crystal  symmetry  system  method  net Bader charge of calcium [e]  μ(Ca) [μB]  defect relaxation volume [Å3]  minimum Ca-Rh distance [Å]
elemental rhodium  Fm-3m, cubic  substitutional Ca (CaRh)  DFT (r2SCAN)  1.20  0  7.6  2.75